1. LaMn₃Se₈O₂₃F (#1): HSE heat of formation -1.19 eV per atom
2. In₂Hg₅Te₈ (#119): r2SCAN+rVV10 heat of formation -0.27 eV per atom
3. ScGdS₃ (#62): r²SCAN heat of formation -2.24 eV per atom
4. CuMg(OH)3 (P212121): r2SCAN+U+rVV10 heat of formation -1.48 eV per atom